Simulation summary

Task: estimate the DFT-r2SCAN result for Pt2Al [I4/mmm].
Answer: density of states within about 0.2 eV of the Fermi level 0.341 states/eV per atom, mean Fermi velocity 9.029 10⁵ m/s, Drude plasma energy (mean over directions) 7.642 eV, Drude plasma energy (in the basal plane) 7.553 eV, Drude plasma energy (along c) 7.818 eV and resistivity times mean free path, ρλ (mean over directions) 8.871 10⁻¹⁶ Ω m²

Task: estimate the DFT-r2SCAN result for Mg5TaO6 [C2/m] (remark: doubtful: a missing or small moment may come from starting with too little spin, or none).
Answer: theoretical band gap 0.00 eV

Task: estimate the AM05 result for hexagonal C<sub>2</sub>MoN<sub>3</sub>Nb<sub>4</sub> [P-6m2, No. 187].
Answer: volume 10.6 Å³ per atom

Task: estimate the PBEsol+DMFT result for L10 RhV.
Answer: largest lasting moment of a d shell in the paramagnet 0.387 μB, largest instantaneous moment of a d shell 1.922 μB and mass enhancement of the quasiparticles 1.370

Task: estimate the DD-RSH-CAM result for orthorhombic tetraphosphorus triselenide [Pnma, No. 62].
Answer: theoretical band gap 2.82 eV

Q: What does DFT-PBEsol give for hexagonal WPt<sub>5</sub> intermetallic [P-62m, No. 189] ([1-100] axis strained uniaxially by +3%)?
A: The volume is 15.2 Å³ per atom.

Task: estimate the DFT-PBEsol result for hexagonal La<sub>2</sub>Ni<sub>3</sub>Sn intermetallic [P-6m2, No. 187].
Answer: energy of formation -0.38 eV per atom

Task: estimate the DFT-PBEsol result for Cs2MgSiTe4 [I-42m].
Answer: lowest optical phonon at the zone centre (negative if imaginary) 39.86 cm⁻¹, mean electronic relative permittivity 6.000, long-wavelength refractive index (mean over directions) 2.449 and birefringence (extraordinary less ordinary index) 0.183

Measurements on MnSe (NaCl type, Fm-3m) find a band gap of 2.5 eV.
Task: estimate the DFT-r2SCAN result for tetragonal manganese monoselenide [I-4m2, No. 119].
Answer: theoretical band gap 2.25 eV

Task: estimate the DFT-r2SCAN result for orthorhombic hafnium nitride (Hf<sub>4</sub>N) [Cmmm, No. 65].
Answer: lowest optical phonon at the zone centre (negative if imaginary) 24.67 cm⁻¹

Task: estimate the HISS result for tetragonal strontium zinc gallium germanide (SrZn<sub>2</sub>GaGe) [I4mm, No. 107].
Answer: density of states within about 0.2 eV of the Fermi level 0.186 states/eV per atom

Task: estimate the DFT-HSE06 result for tetragonal GeN<sub>4</sub>Sc<sub>2</sub>Zn [I-4, No. 82].
Answer: energy of formation -0.95 eV per atom

Q: What does BEEF-vdW give for tetragonal Y<sub>3</sub>IrZn<sub>2</sub> intermetallic [P4/mmm, No. 123]?
A: The volume is 22.1 Å³ per atom.

Task: estimate the DFT-r2SCAN result for tetragonal MgZr<sub>2</sub>Rh intermetallic [P4mm, No. 99] (at 6 GPa) (remark: without LO-TO splitting).
Answer: top optical phonon 311 cm⁻¹

Task: estimate the DFT (LDA) result for tetragonal magnesium cadmium zinc sulfide (MgCd<sub>2</sub>ZnS<sub>4</sub>) [P-42m, No. 111].
Answer: theoretical smallest direct gap 1.503 eV

Q: What does SevenNet-l3i5 (machine-learned potential) give for orthorhombic GeSi<sub>7</sub>Ta<sub>4</sub> [Pmm2, No. 25]?
A: The bulk modulus is 233 GPa.